According to r2SCAN+SOC, a (11-20)-oriented Ti4InGeN2 surface (space group P-6m2, No. 187) (6.0-Å-thick slab) (remark: doubtful: it includes the strain energy of another functional's geometry) has a surface energy of 1.9 J/m2.

According to r2SCAN, Ba2Mg6Sn3 (space group P31m) has a lattice constant a of 8.840 Å and a lattice constant c of 4.837 Å.

At the AM05 level, a neutral Nb vacancy in NbCrN (space group P4/nmm) (24-atom cell, from the pure elements) (remark: doubtful: it includes the strain energy of another functional's geometry) shows a formation energy of 3.5 eV.

According to r2SCAN, the point defect Al_Zn (site 3 of 3) in Ca2Zn4Ga3Si (space group P-4m2, No. 115) (1/12 substitution) has a lattice constant a of 4.171 Å, a lattice constant c of 10.75 Å, a mean distance from the doped site to its 5 nearest neighbours of 2.566 Å and a change in volume per atom of 0.887 %.

At the r2SCAN level, a (010)-oriented YGe2NbO6 surface (space group Amm2, No. 38) (6.2-Å-thick slab) shows a calculated smallest direct gap of 3.334 eV.

At the rev-vdW-DF2 level, V2TaMoS8 (space group Imm2, No. 44) shows a density of 4.916 g/cm³, a mean distance to the nearest neighbour of 2.395 Å, a lattice constant a of 3.210 Å, a lattice constant b of 24.02 Å, a lattice constant c of 5.565 Å and a mean distance from V to its 6 nearest neighbours of 2.367 Å.

According to r2SCAN, Au8CdInSb6 (space group Immm) has a formation energy of -0.1 eV/atom.

At the PBEsol level, Sc substituting for Ca in Ca2NbNi3As4 (space group C222) (1 in 6) shows a density of states within about 0.4 eV of the Fermi level of 0.501 states/eV per atom.

According to PBEsol, the point defect Pt_Pd (site 1 of 4) in MoPd9Ag2 (space group P4/mmm, No. 123) (1/18 substitution) has a density of states within about 0.4 eV of the Fermi level of 1.006 states/eV per atom.

At the DD-r2SCANH level, Bi2Si2O7 (space group C2/m, No. 12) shows a calculated band gap of 4.3 eV.

At the SCAN+rVV10 level, a sheet of PtSSe (space group Cm) (1 layer) (remark: doubtful) shows an ionization potential of 6.6 eV.

At the PBEsol level, a (100)-oriented Au4Cu5Zn surface (space group C2/m, No. 12) (13.4-Å-thick slab) (remark: doubtful) shows a density of states within about 0.2 eV of the Fermi level of 0.300 states/eV per atom.

According to PBEsol+DMFT, Mn3Si (space group R-3m, No. 166) has a largest lasting moment of a d shell in the paramagnet of 2.063 μB and a largest instantaneous moment of a d shell of 2.707 μB.

According to GAM, a (010)-oriented Co2Pt2Cu surface (space group Imm2, No. 44) (7.2-Å-thick slab) (remark: doubtful: it includes the strain energy of another functional's geometry) has a surface energy of 1.8 J/m2.

At the HSE06 level, the point defect v_Cl^× (site 2 of 2) in Fr2AsCl5 (space group I4mm, No. 107) (32-site supercell) (remark: doubtful) shows a calculated widest gap near the Fermi level of 2.114 eV.

At the MACE-MPA-0 (machine-learned potential) level, the point defect v_Pt^× in CaLa2Pt2 (space group P4/mbm, No. 127) (relative to the pure elements, supercell of 30 atoms) shows a formation energy of 2.6 eV.

At the r2SCAN level, the point defect Ag_Mg (14-fold site) in BaMg6Sn2 (space group P4/mmm, No. 123) (1/24 substitution) shows a lattice constant a of 4.773 Å, a lattice constant c of 10.38 Å, a mean distance from the doped site to its 14 nearest neighbours of 3.240 Å and a change in volume per atom of -1.232 %.

At the PBEsol level, the (100) surface of BaLaBi (space group I4/mmm) (9.9 Å film) shows a calculated band gap of 0.0 eV.

At the optB88-vdW level, the (010) surface of Cs2Tl3Cl5 (space group C2/m) (4.6 Å film) shows an electron affinity of 1.5 eV.

At the PBEsol level, the (001) surface of PdGa (space group P213) (12.2 Å film) shows a density of states within about 0.2 eV of the Fermi level of 0.284 states/eV per atom.

According to AM05, Cu3VSe2S2 (space group Cmm2, No. 35) has a formation energy of -0.5 eV/atom.

At the LDA level, SbNSe (space group P21/c, No. 14) (remark: doubtful) shows a hole mass (harmonic mean over directions) of 0.261 m_e.

According to PBEsol, Zn substituting for Tl in NaSr2TlCl6 (space group R3) (1 in 4) has a net spin moment of the cell of 1 μB and a largest spin moment on one atom of 0.422 μB.

At the r2SCAN+D3(BJ) level, Zr2Pt4S6AsSe5 (space group P3m1, No. 156) (intermediate pair) shows a lattice constant a of 7.361 Å, a lattice constant c of 15.91 Å and a shortest distance between the two As atoms of 4.897 Å.

At the HISS level, a (010)-oriented MgBe2Te3 surface (space group Cc, No. 9) (18.9-Å-thick slab) (remark: doubtful: it includes the strain energy of another functional's geometry) shows a surface energy of 0.4 J/m2.

At the r2SCAN level, IrPtGe2 (space group P21/m, No. 11) shows a lattice constant a of 5.540 Å, a lattice constant b of 3.691 Å and a lattice constant c of 6.247 Å.

At the HISS level, a (100)-oriented Nb3Ru4Cu surface (space group I4/mmm, No. 139) (4.4-Å-thick slab) (remark: doubtful) shows a density of states within about 0.2 eV of the Fermi level of 0.357 states/eV per atom.

At the r2SCAN level, the point defect v_Co^× (site 2 of 2) in Co4PtAl5 (space group P4/mmm, No. 123) (40-site supercell) shows a density of states within about 0.4 eV of the Fermi level of 0.376 states/eV per atom.

According to optB88-vdW, the point defect I_Br in a sheet of At2Br (1/12 substitution) (remark: doubtful) has an ionization potential of 6.1 eV.

According to HSE06, CoPtNiAl (space group R3m, No. 160) has a magnetic moment of 0.6 μB/atom.

According to PBEsol, the point defect Se_O in Sr3GeO (space group Pnma, No. 62) (1/8 substitution) has a substitution energy of 3.2 eV.

According to LDA, VCr3 (space group Cmcm, No. 63) (remark: doubtful: it includes the strain energy of another functional's geometry) has a formation energy of -0.1 eV/atom.